First-principles data

crystal & space group & case & theory & remark & result \\
\hline
N7 Zr8 & C2/m & anion: N & DFT (r2SCAN) & - & energy change on hydrolysis to give NH$_{3}$ -2.78 eV per H₂O \\
Cr1 I6 Nb1 & P$\bar{3}$1m & - & DFT (r2SCAN) & - & B$_{0}$ 7 GPa \\
Sr2AgScO4 & P21/c & - & G0W0 with spin-orbit coupling & - & theoretical energy gap 3.4 eV \\
defect chalcopyrite CdAl$_{2}$Se$_{4}$ & I$\bar{4}$ & neutral V$_{\mathrm{Al}}$ & DFT (r2SCAN) & - & total magnetic moment change ΔM upon vacancy formation 1 μB \\
Y2Zr2N3 & C2/m & - & DFT (r2SCAN) & - & ⟨γ⟩_Wulff 1.33 J/m²; largest {hkl} Wulff area fraction 63.1 %; degree of flatness of the equilibrium particle shape 1.01; Wulff shape elongation 1.06; sphericity of the equilibrium crystal shape 0.82; ΔE$_{f}$ (5 nm particle) -1.440 eV per atom \\
Li1 P2 Se6 V1 & C2 & - & DFT (r2SCAN) & - & interlayer sliding barrier 0.69 meV/Å^2; interlayer sliding barrier (at the harder gap if there are two) 0.69 meV/Å^2 \\
Os1 Pb1 Sc2(0 0 1) slab & P4/mmm & - & DFT (r2SCAN) & - & γ$_{surf}$ 0.9 J/m² \\
As1 Te1(0001) slab & P$\bar{3}$m1 & - & r2SCAN+D4 & - & WF 4.5 eV \\
Cd1 Mg1 P4 Si2 & I$\bar{4}$ & - & DFT (r2SCAN) & - & cell volume per atom 21 Å³ per atom \\
Cs3 Ga1 Se3 & P2$_{1}$/c & - & DD-r2SCANH with spin-orbit coupling & - & theoretical energy gap 4.1 eV \\
Cr1 Re1 Ta2(1 1 0) slab & Fm$\bar{3}$m & no spin & DFT (r2SCAN) & - & γ$_{surf}$ 3.3 J/m² \\
Ag1 C2 La1 O6 & Pmc2$_{1}$ & - & PBE0 & - & formation energy from the elements -1.9 eV per atom \\
Zr4PdGa & P4/mcc & (112) surface & DFT (r2SCAN) & - & γ$_{surf}$ 1.8 J/m² \\
LuZrN2 & R-3m & (10-14) surface & DFT (r2SCAN) & on (10−14), with the saddle 0.66 eV below the gas & energy barrier for dissociating gaseous H$_{2}$O on the surface (r²SCAN) 0.00 eV \\
Cu1 Hf2 Na1 Se5 & Cmcm & - & hybrid DFT (HSE06) & - & theoretical energy gap 1.2 eV \\
Ir1 Si3 Y4 & Pmm2 & - & DFT (r2SCAN) & - & formation energy from the elements -0.9 eV per atom \\
MgAl2Se2S2 & R-3m & - & r2SCAN+rVV10 & - & cell volume per atom 22 Å³ per atom \\
O5 Y2 Zr1 & Cmcm & - & hybrid DFT (HSE06) & - & theoretical energy gap 5.8 eV \\
Ga1 Sn3 Zr5(0001) slab & P6$_{3}$/mcm & - & DFT (PBEsol) & - & γ$_{surf}$ 1.8 J/m² \\
Hf1 O4 Zn2(1 0 0) slab & C2/m & - & DFT (r2SCAN) & - & E$_{vac}$ − E$_{VBM}$ 6.3 eV \\
Ag3ZrTe4 & P-43m & - & r2SCAN+rVV10 & - & volumetric mass density 6.02 g cm⁻³; formation energy ΔE$_{cp}$ relative to the most competing phases 91 meV/atom; cohesion energy 3.52 eV per atom; total DOS at the Fermi energy 1.02 per eV per atom \\
Fe3Al2Si3 & P-1 & interstitial C & the study of a defect (r2SCAN, against HSE06's band edges) & - & formation energy of the defect with the Fermi level at mid-gap, under growth conditions that favour it 3.49 eV; interstitial E$_{f}$ at E$_{F}$ = E$_{g}$/2 (elemental chemical potential) 3.22 eV \\
BaAu2SiSe4 & I222 & - & hybrid DFT (HSE06) & - & theoretical lowest direct bandgap 1.54 eV; theoretical band gap with SOC 1.31 eV \\
Sc1 Te2 & P$\bar{3}$m1 & - & r2SCAN+rVV10 & - & net magnetization 0.0 μB/atom \\
V12Al3C8 & P63/mcm & dilute Se solute & DFT (r2SCAN) & - & E$_{sol}$(Se_C) 2.92 eV; solution energy of Se on the C site at saturation 4.81 eV; Se_C defect relaxation volume ΔV$_{rel}$ 14.4 Å³ \\
Er5 Pd2 Te1 & I4/mcm & - & DFT (r2SCAN) & 4f moments left out & net magnetization 0.0 μB/atom \\
La2 Ru2 U1 & C2/c & - & DFT (r2SCAN) & - & net magnetization 0.0 μB/atom \\
F7 K1 O4 Re2 & P2/c & - & r2SCAN+rVV10 & - & cell volume per atom 14 Å³ per atom \\
MgZr2Cu & P4mm & (001) surface & the study of adsorption in HSE06+D4 (starting from r2SCAN's structures) & - & energy of adsorption of hydrogen from D4-corrected HSE06 -0.55 eV; energy of adsorption of sulfur from D4-corrected HSE06 -2.97 eV; hydrogen adsorption energy minus sulfur adsorption energy using HSE06 with the D4 dispersion correction 2.42 eV \\
Ge4 N1 P15 Si4 Zn8 & P1 & - & r2SCANh & - & net magnetization 0.0 μB/atom \\
Cu4 Ge2 Tm1 & P4$_{2}$/mnm & - & RPBE & −1.39 eV on another face & RPBE E$_{ad}$(OH) -0.97 eV \\
Bi1 Ca2 O6 Y1 & P2$_{1}$/c & - & DFT (r2SCAN) & - & volumetric mass density 5.71 g cm⁻³; formation energy ΔE$_{cp}$ relative to the most competing phases -10 meV/atom; cohesion energy 5.43 eV per atom \\